r²SCAN with HSE06 band edges predicts that the point defect Mg(Ga) in α-Ga₄GeO₈ (crystallographic site 4i, (x, y, z) = (0.24, 0, 0.64)) (remark: further charges may be stable) has an emission width at 300 K (electron capture at charge 0) of 0.69 eV.